* thermal ALD of CoSi2 on Co/Si-terminated CoSi2(110) from CoCp(CO)2, then SiH4, doses: 10 Pa for 2 s then 100 Pa for 10 s, with 5 s purges: a mean-field microkinetic model on rev-vdW-DF2 (worse than guessing on published processes) (remark: this model missed its lab check; the precursor already loosens a ligand as it lands; the model has no sink for the precursor's carbon, so any that stays limits growth; no growth of CoSi2, with solid C favoured; that may be false, as this functional puts deposition too far uphill; not yet steady) net Co gain per ALD cycle at a substrate temperature of 100 °C 0.0053 atoms/nm², net Si gain per ALD cycle at a substrate temperature of 100 °C 0.011 atoms/nm²